Simulation summary

Q: What does the study of adsorption in BEEF-vdW (on RPBE's structures) give for the (10-10) surface of α-MnAs [P63/mmc] (slab: large)?
A: The spread of the adsorption energy of O over BEEF-vdW's ensemble is 0.31 eV.

Task: estimate the r²SCAN+U result for Cr8O21 [P-1].
Answer: largest atomic moment 2.27 μB, magnetisation 0.00 T and lead of parallel spins over the best other order -15 meV per magnetic atom

Task: estimate the r2SCAN meta-GGA result for rhombohedral RuPt [R-3m].
Answer: density 17.02 g/cm³, energy above competing phases 26 meV/atom and states at Fermi level 0.86 per eV per atom

Q: What does r2SCAN meta-GGA give for tetragonal BiGa2S4 [P4/nnc]?
A: The bulk modulus is 25 GPa.

Task: estimate the r²SCAN+rVV10 result for monoclinic LiSr3AlSb2Se2 [P21/c].
Answer: shear modulus 29 GPa and Young's modulus 72 GPa

Task: estimate the r2SCAN meta-GGA result for cubic Zr3Al3N [Fd-3m].
Answer: density 5.31 g/cm³, energy above competing phases 38 meV/atom, cohesive energy 5.60 eV/atom and states at Fermi level 0.47 per eV per atom

Task: estimate the r2SCAN meta-GGA result for trigonal U4Zr5C9 [P-31m] (remark: the magnetic order is undecided).
Answer: net magnetic moment 0.07 μB/atom

Q: What does r²SCAN+rVV10 give for Rb2Ge2Se5 [I-42m]?
A: The shear modulus is 7 GPa and the Young's modulus is 18 GPa.

Task: estimate the r2SCAN meta-GGA result for orthorhombic Li7Zn4GaN6 [C222].
Answer: net magnetic moment 0.00 μB/atom

Task: estimate the r2SCAN meta-GGA result for a tetragonal Ba5In2Hf2O11F2(001) slab [I4/mmm].
Answer: surface energy 0.34 J/m2

Q: What does HSE06, as a correction to r²SCAN give for a tetragonal RaBa3SrO(O2)4(001) slab [P4/nmm]?
A: The electron affinity by HSE06 is 1.57 eV.

Task: estimate the r2SCAN meta-GGA result for a monoclinic K2Ba6CuTa3Nb6O30(001) slab [P2/m].
Answer: adsorption energy of H2O on a metal or metalloid ion -0.98 eV, adsorption energy of NH3 on a metal or metalloid ion -1.22 eV and adsorption energy of H2O on a metal or metalloid ion less that of NH3 0.25 eV